Computed values

| Crystal | Space group | System | Method | Remark | Result |
|---|---|---|---|---|---|
| CaAu2AgZn2 | P-3m1 | -2% biaxial strain in the (0001) plane | MACE-MPA-0 (machine-learned potential) | - | E_strained − E_unstrained 6.556 meV atom⁻¹; mean biaxial stress (tension positive) -2.664 GPa |
| copper(I) hexafluoroantimonate | R-3 | - | TASK | - | electronic DOS in a window of about ±0.2 eV centered on the Fermi energy 0.341 states/eV per atom; maximum site-projected spin moment 0.077 μ_B |
| Sc2HfPt2 | P-3m1 | - | LDA | - | electronic DOS in a window of about ±0.2 eV centered on the Fermi energy 0.618 states/eV per atom |
| Mg3Te2Se | Immm | - | HLE17 | doubtful | effective mass of electrons 0.27 m_0 |